Calculated properties

Compound  Symmetry  Case  Functional  Remark  Result  measured
CuAu-type NaBi  -  substitutional Ge impurity at the Bi site, with 25% germanium  PBE  -  a 3.455 Å; c-axis lattice parameter 4.750 Å; ⟨dNN⟩ (dopant site, 12-fold coordination) 3.441 Å; relative change in mean atomic volume -2.706 %  -
Mg2ZnO3  P3m1  Al substituting for Zn (site 1 of 2), 1 in 6  MACE-MPA-0 (machine-learned potential)  -  ΔE_sub -2.66 eV  -
Sc5InN6  P-3m1  -  PBEsol  doubtful  mean high-frequency relative permittivity 11.30; polarization-averaged long-wavelength refractive index 3.362  -
C40 chromium disilicide  -  (0001) facet, thickness t = 6.3 Å  PBEsol  -  calculated VBM–CBM gap 0.00 eV  bulk CrSi2 (C40, P6222): band gap = 0.35 eV (thermal gap, resistivity and Hall effect)
hexagonal InGaO3  -  substitutional Sn impurity at the In site, 1-in-6 replacement  LDA  -  ΔE_sub 0.80 eV  -
Ti3CrN4  P4/mmm  -  HSE06  -  calculated VBM–CBM gap 0.00 eV  -
Hg4CdSeTe4  R3m  (11-20) facet, thickness t = 9.1 Å  PBE+D3(BJ)  doubtful: it includes the strain energy of another functional's geometry  surface formation energy 0.27 J/m2  -
CuPt-ordered In0.5Ga0.5Sb  -  (11-20) facet, thickness t = 6.8 Å  HSE06  -  ionization potential (IP) 4.97 eV  -
TiNiGe2  Pmn21  -  LDA  doubtful: it includes the strain energy of another functional's geometry  formation enthalpy -0.41 eV/atom  -
AlGaMgS4  R3m  -  PBE+D3(BJ)  -  formation enthalpy -1.02 eV/atom  -
Bi2Sb2Se3Te3  Cm  2D sheet, 1L  PBE+D3  doubtful  hole effective mass (harmonic mean over directions) 0.602 m0  -
Heusler ScCu2In  Fm-3m  (110) facet, thickness t = 8.9 Å  PBEsol  -  work function φ 4.06 eV  -
Mg2SnS3  P-3m1  (10-10) surface, 9.8 Å film  PBEsol  -  calculated smallest direct gap 0.891 eV  -
KC  Immm  (100) facet, thickness t = 4.7 Å  PBEsol  -  electron affinity 0.78 eV  -
LaSi2NbO8  I-4m2  (100) facet, thickness t = 10.3 Å  HSE06@PBE  -  ionization potential (IP) 8.11 eV  -
Si2GeN4  P21/m  (010) facet, thickness t = 4.4 Å  MACE-MPA-0 (machine-learned potential)  -  surface formation energy 2.26 J/m2  -
Cu2SnBi  P-6m2  (11-20) facet, thickness t = 8.5 Å  MS2  doubtful  electronic DOS in a window of about ±0.2 eV centered on the Fermi energy 0.353 states/eV per atom  -
SiC7  P-43m  B substituting for C (next to 3 C and 1 Si), 1 in 28  PBE  -  a 3.820 Å; ⟨dNN⟩ (dopant site, 4-fold coordination) 1.710 Å; relative change in mean atomic volume 0.777 %  -
BaSi  Cmcm  (100) surface, 12.3 Å film  BLYP  -  electronic DOS in a window of about ±0.2 eV centered on the Fermi energy 0.619 states/eV per atom  -
ordered Sn0.5Si0.5O2  Cmmm  neutral O vacancy defect (4-fold site), supercell of 24 atoms  PBE0@PBE  -  calculated widest DOS gap near the Fermi level EF 4.144 eV; calculated gap between the highest occupied and lowest unoccupied levels 4.144 eV  -
TiMoS2Se2  P-6m2  substitutional In impurity at the Ti site, 1-in-4 replacement  PBE+D3(BJ)  -  a 3.328 Å; c-axis lattice parameter 12.07 Å; ⟨dNN⟩ (dopant site, 6-fold coordination) 2.586 Å; relative change in mean atomic volume 2.444 %  -
Ti4CN3  P4/mmm  substitutional S impurity at the N site (site 2 of 2), 1-in-12 replacement  PBE  -  ΔE_sub 2.42 eV  -
Ba2ZrTiO6  Fm-3m  -  PW91  -  volume 14.0 Å^3/atom  -
MgCd2O3  P-3m1  neutral Cd vacancy, 24-atom cell, from the pure elements  revPBE+D3(BJ)  doubtful: it includes the strain energy of another functional's geometry  formation energy E_f 5.04 eV  -
ordered PtS0.5Se1.5  C2/m  2D sheet, 2 monolayers  PBE+D3(BJ)  doubtful  electronic DOS in a window of about ±0.2 eV centered on the Fermi energy 0.150 states/eV per atom  -
chromium(III) tantalate  Cmmm  -  PBEsol  -  formation enthalpy -2.52 eV/atom  -
WZ aluminium arsenide  -  (10-10) facet, thickness t = 3.5 Å  rSCAN  doubtful: it includes the strain energy of another functional's geometry  surface formation energy 0.60 J/m2  -
BiSb3Te6  -  neutral Te vacancy defect (site 4 of 6) in a sheet, supercell of 20 atoms  PBE  -  ionization potential (IP) 4.45 eV  -
SiGe5P6  -  2D sheet  revTPSS  doubtful: the result may have an error that comes from the set-up or the analysis  ionization potential (IP) 5.67 eV  -
Y4O4BrCl3  I4mm  -  SevenNet-0 (machine-learned potential)  -  volume 20.3 Å^3/atom  -
B1 muriate of potash  -  (001) facet, thickness t = 6.2 Å  r²SCAN  -  electron affinity 0.76 eV  KCl (Fm-3m): electron affinity = 0.4 eV
CdSiN2  R3m  substitutional S impurity at the N site (4-fold site), 1-in-14 replacement  LDA  doubtful: it includes the strain energy of another functional's geometry  ΔE_sub 1.56 eV  -